Compound & System & Functional & Shortest Ir-Ir distance within the cluster [Å] & Shortest distance to a surface H atom [Å] & Net Bader charge on the cluster [e] & Net Hirshfeld spin moment on the cluster [μB] & Adhesion energy against the free cluster frozen in this shape (positive if bound) [eV] \\
\hline
Ir_2 on fully CH3-terminated Si(111) (one CH3 on each top Si atom) & lowest heaped or upright form & r²SCAN+rVV10 & 2.22 & 2.10 & -0.06 & 3.8 & 0.88 \\